Be3AlH9 (beryllium aluminum hydride) (#9) by r2SCAN => average Bader charge of Be 1.66 e, average Bader charge of Al 2.40 e, average Bader charge of H -0.82 e
Cs2RbFeCl6 (cesium rubidium iron chloride) (#225) by r2SCAN+U+rVV10 => average Bader charge of Cs 0.89 e, average Bader charge of Rb 0.84 e, average Bader charge of Fe 1.71 e, average Bader charge of Cl -0.72 e
intermetallic Mg6Ga5Al (#71) by r2SCAN => average Bader charge of Mg 1.52 e, average Bader charge of Ga -1.63 e, average Bader charge of Al -0.93 e
DyAuGe (P63mc) by r2SCAN => average Bader charge of Dy 1.68 e, average Bader charge of Au -1.18 e, average Bader charge of Ge -0.49 e
intermetallic AgAu4Zn7 (#2) by r2SCAN => average Bader charge of Ag -0.11 e, average Bader charge of Au -0.68 e, average Bader charge of Zn 0.41 e
MnTi3S6 (manganese titanium sulfide) (#163) by r2SCAN => average Bader charge of Mn 1.27 e, average Bader charge of Ti 1.77 e, average Bader charge of S -1.09 e
C2H2O4 (Pbca) by r2SCAN+rVV10 => average Bader charge of C 1.78 e, average Bader charge of H 0.67 e, average Bader charge of O -1.22 e
PtSb (platinum antimonide) (#11) by r2SCAN => average Bader charge of Pt -0.73 e, average Bader charge of Sb 0.73 e